DFT results

| compound | symmetry | functional | result | measured |
|---|---|---|---|---|
| MoCo2LiN4 | I-42m, #121 | r2SCAN meta-GGA | magnetization M 0.00 μ_B/atom | - |
| GaZrAg2 | Pmma, #51 | r2SCAN meta-GGA | volume per atom 18.3 Å^3/atom | - |
| Nb3Mo9Mn8C4 | R32 | r2SCAN meta-GGA | ΔE_f -0.07 eV per atom | - |
| W26S53 | P1, #1 | HSE06 hybrid DFT | calculated minimum direct band gap 2.05 eV | - |
| NbO2 (niobium dioxide) | I4/mmm, #139 | DFT (PBEsol) | ΔE_f -2.42 eV per atom | NbO2 (I): formation enthalpy -794.96 kJ/mol (single crystal, 298.15 K, oxygen bomb calorimetry) |
| OsKCs2O6 | Pmn21, #31 | r2SCAN meta-GGA | mass density 5.25 g/cm³; formation energy with respect to competing phases 28 meV atom⁻¹; cohesive energy 4.16 eV per atom | - |
| Al3CoCr4 | P4/mmm, #123 | r2SCAN meta-GGA | bulk modulus K 119 GPa | - |
| DyNiPtO4 | P2 | r2SCAN+U | mass density 9.07 g/cm³; formation energy with respect to competing phases 334 meV atom⁻¹ | - |
| TaNiP | P-62m | r2SCAN meta-GGA | bulk modulus K 235 GPa | - |
| Pb2TiO3 | I4mm | r2SCAN+U+rVV10 | magnetization M 0.00 μ_B/atom | - |
| ErHfZnSi2 | Pmm2 | r2SCAN meta-GGA | mass density 8.63 g/cm³; formation energy with respect to competing phases 58 meV atom⁻¹; Fermi-level density of states 0.34 per eV per atom | - |
| CrPdSe3 | R-3, #148 | r2SCAN+rVV10 | calculated E_g 0.00 eV | - |
| AgCuSb2Te2S2 | Cmc21 | vdW-DF3-opt2 | mass density 6.18 g/cm³; formation energy with respect to competing phases 70 meV atom⁻¹; Fermi-level density of states 0.15 per eV per atom | - |
| Cu2Mn | I4/mmm, #139 | r2SCAN meta-GGA | largest atomic magnetic moment 3.81 μ_B; magnetisation μ_0M 1.23 T; abs(P(E_F)) 16 %; energy of the lowest non-ferromagnetic order relative to the ferromagnetic state 121 meV per magnetic atom | - |
| ordered Sc0.5In0.5N | P-4m2, #115 | r2SCAN meta-GGA | volume per atom 15.0 Å^3/atom | - |
| Ga2NiSb3 | P21, #4 | r2SCAN+rVV10 | volume per atom 22.0 Å^3/atom | - |